Simulation summary

When NiAs-type MgTe [P63/mmc] (+2% uniaxial strain along [11-20], other dimensions held) is calculated with PET-OMAD-S (machine-learned potential), the total energy per atom referenced to zero strain is 2.573 meV/atom and the uniaxial stress (+ tensile, − compressive) is 1.560 GPa.
We ran rVV10 on C10Cl4N4S4 [P21/c] (remark: without LO-TO splitting) and found that its highest optical phonon frequency at Γ is 1482 cm⁻¹.
When TiOsFeAl [F-43m, #216] is calculated with WC, the density of states N(E) averaged over approximately EF ± 0.2 eV is 0.858 states/eV per atom, the Fermi-surface average of vF is 2.645 10⁵ m/s, the spin polarisation of the electronic states near the Fermi level is -48.38 % and the largest atomic spin magnetic moment is 0.763 μB.
When ZrCrAs [Pnma, #62] is calculated with DFT-r2SCAN, the average volume per atom is 16.8 A^3/atom.
When LuPt5As [P4/mmm, #123] is calculated with OFR2, the ΔEf is -0.76 eV per atom.
When ZrIrZn5 [P4/mmm, #123] is calculated with PET-OMat-S (machine-learned potential), the ΔEf is -0.26 eV per atom.
We ran DFT-r2SCAN on YGe2 [I41/amd, #141] and found that its average volume per atom is 21.6 A^3/atom.
When Ca2AlTaO6 [Fm-3m, #225] (at the lattice parameters of Sr2AlTaO6) is calculated with DFT-PBEsol, the 50th-percentile optical transition energy is 7.371 eV.
We ran PBEsol+DMFT on RhSn2 [I4/mcm] and found that its highest long-lived on-site d-electron moment in the paramagnetic (PM) phase is 0.063 μB, its maximum short-time (τ = 0) d-shell moment is 1.154 μB and its quasiparticle mass enhancement is 1.061.
Experimentally, unstrained Ti2Co (Fd-3m) has a band gap of 0 eV (a metal, no gap). When Ti2Co [I4/mmm, #139] (+2.4% [110] uniaxial strain) is calculated with optB88-vdW+SOC, the calculated E_gap is 0.00 eV.
We ran DFT-PBEsol on SrTiIrAl [F-43m, #216] and found that its bulk modulus K is 115 GPa.
When Y3NiZn2Al3 [P-62m, #189] (-1% [0001] uniaxial strain) is calculated with vdW-DF2, the average volume per atom is 20.6 A^3/atom.